Computed values

Q: What does r2SCAN give for Ba₂Pt₃AgZn₄ (P4̄m2, No. 115)?
A: The shear modulus μ is 21.8 GPa, the elastic modulus is 60.0 GPa, the Poisson's ratio ν is 0.38, the mass per unit volume is 9.64 g cm⁻³, the inverse volume compressibility is 80.7 GPa and the universal anisotropy is 0.84.

Task: estimate the r2SCAN result for Ba₂RhAg₂ (C2/m, No. 12).
Answer: shear modulus μ 11.9 GPa, elastic modulus 31.9 GPa, Poisson's ratio ν 0.34, mass per unit volume 6.73 g cm⁻³, inverse volume compressibility 32.2 GPa and universal anisotropy 0.45

Q: What does r2SCAN give for RuSe₂ (Pnnm, No. 58)?
A: The shear modulus μ is 90.9 GPa, the elastic modulus is 225 GPa, the Poisson's ratio ν is 0.23, the mass per unit volume is 7.80 g cm⁻³, the inverse volume compressibility is 141 GPa and the universal anisotropy is 0.45.
In the lab, RuSe2 (pyrite, Pa-3) shows a density of 8.25 g/cm³.

Q: What does r2SCAN give for Cu₂TeS₃ (Cc, No. 9)?
A: The shear modulus μ is 22.4 GPa, the elastic modulus is 59.1 GPa, the Poisson's ratio ν is 0.32, the mass per unit volume is 4.82 g cm⁻³, the inverse volume compressibility is 54.1 GPa and the universal anisotropy is 2.1.

Q: What does r2SCAN give for Co₃ZnAl₄ (P4/mmm, No. 123)?
A: The shear modulus μ is 92.3 GPa, the elastic modulus is 229 GPa, the Poisson's ratio ν is 0.24, the mass per unit volume is 5.94 g cm⁻³, the inverse volume compressibility is 147 GPa and the universal anisotropy is 0.81.

Q: What does r2SCAN give for Mg8Pt2In (C2/m)?
A: The shear modulus μ is 15.2 GPa, the elastic modulus is 41.5 GPa, the Poisson's ratio ν is 0.36, the mass per unit volume is 4.97 g cm⁻³, the inverse volume compressibility is 50.0 GPa and the universal anisotropy is 4.2.

Q: What does r2SCAN give for Zr₆TiAs₂ (P6̄2m, No. 189)?
A: The shear modulus μ is 55.9 GPa, the elastic modulus is 144 GPa, the Poisson's ratio ν is 0.29, the mass per unit volume is 6.71 g cm⁻³, the inverse volume compressibility is 111 GPa and the universal anisotropy is 0.61.

Q: What does r2SCAN give for Ta₅Rh₄Ir (P4/mmm, No. 123)?
A: The shear modulus μ is 93.2 GPa, the elastic modulus is 250 GPa, the Poisson's ratio ν is 0.34, the mass per unit volume is 16 g cm⁻³, the inverse volume compressibility is 264 GPa and the universal anisotropy is 1.2.

Q: What does r2SCAN give for BaAg(CO₃)₂ (C2/c, No. 15)?
A: The shear modulus μ is 21.4 GPa, the elastic modulus is 57.0 GPa, the Poisson's ratio ν is 0.33, the mass per unit volume is 4.69 g cm⁻³, the inverse volume compressibility is 51.2 GPa and the universal anisotropy is 0.90.

Task: estimate the r2SCAN result for Ti₄C₃P (R3̄m, No. 166).
Answer: shear modulus μ 157 GPa, elastic modulus 380 GPa, Poisson's ratio ν 0.21, mass per unit volume 4.72 g cm⁻³, inverse volume compressibility 221 GPa and universal anisotropy 0.05

Q: What does r2SCAN+rVV10 give for Fe(C₃H₆O)₂(SCN)₂ (P1̄, No. 2)?
A: The shear modulus μ is 5.9 GPa, the elastic modulus is 15.5 GPa, the Poisson's ratio ν is 0.32, the mass per unit volume is 1.61 g cm⁻³, the inverse volume compressibility is 13.5 GPa and the universal anisotropy is 3.1.

Q: What does r2SCAN give for GaRuO₄ (P2₁/c, No. 14)?
A: The shear modulus μ is 97.7 GPa, the elastic modulus is 256 GPa, the Poisson's ratio ν is 0.31, the mass per unit volume is 6.29 g cm⁻³, the inverse volume compressibility is 222 GPa and the universal anisotropy is 2.5.

Task: estimate the r2SCAN result for Hf₄C₂SbAs (P6̄m2, No. 187).
Answer: shear modulus μ 71.5 GPa, elastic modulus 188 GPa, Poisson's ratio ν 0.31, mass per unit volume 11.7 g cm⁻³, inverse volume compressibility 165 GPa and universal anisotropy 1.4

Q: What does r2SCAN give for CeNi₅ (P6/mmm, No. 191)?
A: The shear modulus μ is 71.5 GPa, the elastic modulus is 187 GPa, the Poisson's ratio ν is 0.31, the mass per unit volume is 8.96 g cm⁻³, the inverse volume compressibility is 162 GPa and the universal anisotropy is 0.17.
As measured, it has a density of 8.75 g/cm³ (CaCu5 type, X-ray density from lattice constants).

Q: What does r2SCAN give for CaSmCuO₃Cl (P4/nmm, No. 129)?
A: The shear modulus μ is 49.1 GPa, the elastic modulus is 123 GPa, the Poisson's ratio ν is 0.25, the mass per unit volume is 5.49 g cm⁻³, the inverse volume compressibility is 65.6 GPa and the universal anisotropy is 1.9.

Task: estimate the r2SCAN result for BaAg6As2 (P4/mmm).
Answer: shear modulus μ 20.6 GPa, elastic modulus 55.6 GPa, Poisson's ratio ν 0.35, mass per unit volume 8.19 g cm⁻³, inverse volume compressibility 61.3 GPa and universal anisotropy 1.7

Task: estimate the r2SCAN+U result for CaMoF5 (C2/c).
Answer: shear modulus μ 27.0 GPa, elastic modulus 72.2 GPa, Poisson's ratio ν 0.34, mass per unit volume 3.45 g cm⁻³, inverse volume compressibility 73.9 GPa and universal anisotropy 8.1

Q: What does r2SCAN give for NbRhPdAu (I-4m2)?
A: The shear modulus μ is 81.6 GPa, the elastic modulus is 219 GPa, the Poisson's ratio ν is 0.34, the mass per unit volume is 13.3 g cm⁻³, the inverse volume compressibility is 226 GPa and the universal anisotropy is 1.3.

Task: estimate the r2SCAN result for Y₃Ir₃Zn (Cmcm, No. 63).
Answer: shear modulus μ 36.5 GPa, elastic modulus 99.8 GPa, Poisson's ratio ν 0.37, mass per unit volume 10.5 g cm⁻³, inverse volume compressibility 124 GPa and universal anisotropy 0.38

Q: What does r2SCAN give for Hf₂NiPtCu₂Al₂ (P4̄m2, No. 115)?
A: The shear modulus μ is 44.1 GPa, the elastic modulus is 122 GPa, the Poisson's ratio ν is 0.38, the mass per unit volume is 11 g cm⁻³, the inverse volume compressibility is 167 GPa and the universal anisotropy is 0.71.

Task: estimate the r2SCAN+rVV10 result for GdYH₂I₄ (P6̄m2, No. 187).
Answer: shear modulus μ 16.2 GPa, elastic modulus 40.5 GPa, Poisson's ratio ν 0.25, mass per unit volume 5.85 g cm⁻³, inverse volume compressibility 22.9 GPa and universal anisotropy 3.5

Q: What does r2SCAN give for Ti6AuSb (Pm-3)?
A: The shear modulus μ is 75.2 GPa, the elastic modulus is 189 GPa, the Poisson's ratio ν is 0.26, the mass per unit volume is 7.40 g cm⁻³, the inverse volume compressibility is 129 GPa and the universal anisotropy is 0.03.

Task: estimate the r2SCAN result for La₆Mg₂CO (Fm3̄m, No. 225).
Answer: shear modulus μ 31.8 GPa, elastic modulus 79.7 GPa, Poisson's ratio ν 0.25, mass per unit volume 5.32 g cm⁻³, inverse volume compressibility 54.1 GPa and universal anisotropy 0.00

Task: estimate the r2SCAN result for Pd₅Cu₂Ag (I4/mmm, No. 139).
Answer: shear modulus μ 53.5 GPa, elastic modulus 145 GPa, Poisson's ratio ν 0.36, mass per unit volume 11.1 g cm⁻³, inverse volume compressibility 168 GPa and universal anisotropy 1.2

Q: What does r2SCAN give for VAl12 (Im-3)?
A: The shear modulus μ is 52.4 GPa, the elastic modulus is 132 GPa, the Poisson's ratio ν is 0.26, the mass per unit volume is 2.92 g cm⁻³, the inverse volume compressibility is 90.2 GPa and the universal anisotropy is 0.00.

Q: What does r2SCAN+rVV10 give for HfTi₂Te₆ (P3̄1m, No. 162)?
A: The shear modulus μ is 20.2 GPa, the elastic modulus is 49.5 GPa, the Poisson's ratio ν is 0.23, the mass per unit volume is 6.74 g cm⁻³, the inverse volume compressibility is 27.5 GPa and the universal anisotropy is 1.3.

Q: What does r2SCAN give for Mg₂CuAu₉ (P4/mmm, No. 123)?
A: The shear modulus μ is 24.8 GPa, the elastic modulus is 70.1 GPa, the Poisson's ratio ν is 0.41, the mass per unit volume is 15.4 g cm⁻³, the inverse volume compressibility is 135 GPa and the universal anisotropy is 0.54.

Task: estimate the r2SCAN result for Mg₆Pd₅Zn (Immm, No. 71).
Answer: shear modulus μ 33.2 GPa, elastic modulus 89.3 GPa, Poisson's ratio ν 0.34, mass per unit volume 6.45 g cm⁻³, inverse volume compressibility 94.8 GPa and universal anisotropy 3.6

Task: estimate the r2SCAN result for La5InS8 (I-4).
Answer: shear modulus μ 29.3 GPa, elastic modulus 76.6 GPa, Poisson's ratio ν 0.31, mass per unit volume 5.16 g cm⁻³, inverse volume compressibility 66.1 GPa and universal anisotropy 0.82

Task: estimate the r2SCAN result for Sc₂Pt₂Zn₃ (C2/m, No. 12).
Answer: shear modulus μ 41.9 GPa, elastic modulus 113 GPa, Poisson's ratio ν 0.34, mass per unit volume 9.51 g cm⁻³, inverse volume compressibility 117 GPa and universal anisotropy 0.64

Task: estimate the r2SCAN result for Ca5Ni4 (C2/m).
Answer: shear modulus μ 18.5 GPa, elastic modulus 47.8 GPa, Poisson's ratio ν 0.29, mass per unit volume 3.50 g cm⁻³, inverse volume compressibility 36.4 GPa and universal anisotropy 1.5

Q: What does r2SCAN give for Na₂BaSi₂O₆ (P2₁, No. 4)?
A: The shear modulus μ is 30.5 GPa, the elastic modulus is 78.7 GPa, the Poisson's ratio ν is 0.29, the mass per unit volume is 3.60 g cm⁻³, the inverse volume compressibility is 61.1 GPa and the universal anisotropy is 0.68.